Simulation summary

Task: estimate the PET-OMat-S (machine-learned potential) result for NiCuCo8Ti2 [No. 115].
Answer: mixing energy relative to TiCo4Cu and TiCo4Ni in the F-43m structure -0.477 meV per atom